DFT results

[derived from r²SCAN and from diffusion Monte Carlo on cohesion (with LDA's fixed nodes)] Sc2OSe2 in Pnma, No. 62: volumetric cohesive energy E_coh/V calculated with diffusion QMC = 0.300 eV/Å³
[derived from r²SCAN and from diffusion Monte Carlo on cohesion (with LDA's fixed nodes)] magnetoplumbite-type calcium hexaaluminate: volumetric cohesive energy E_coh/V calculated with diffusion QMC = 0.703 eV/Å³
[derived from r²SCAN and from diffusion Monte Carlo on cohesion (with LDA's fixed nodes)] magnesium metaborate (MgB2O4) in C2/c, No. 15: volumetric cohesive energy E_coh/V calculated with diffusion QMC = 0.810 eV/Å³
[derived from r²SCAN and from diffusion Monte Carlo on cohesion (with LDA's fixed nodes)] calcite-type scandium borate: volumetric cohesive energy E_coh/V calculated with diffusion QMC = 0.698 eV/Å³
[derived from r²SCAN and from diffusion Monte Carlo on cohesion (with LDA's fixed nodes)] Mg7Al22O40 in Cm, No. 8: volumetric cohesive energy E_coh/V calculated with diffusion QMC = 0.656 eV/Å³
[derived from r²SCAN and from diffusion Monte Carlo on cohesion (with LDA's fixed nodes)] triclinic CaSi2O5: volumetric cohesive energy E_coh/V calculated with diffusion QMC = 0.618 eV/Å³
[derived from r²SCAN and from diffusion Monte Carlo on cohesion (with LDA's fixed nodes)] B8O in Cm, No. 8: volumetric cohesive energy E_coh/V calculated with diffusion QMC = 0.840 eV/Å³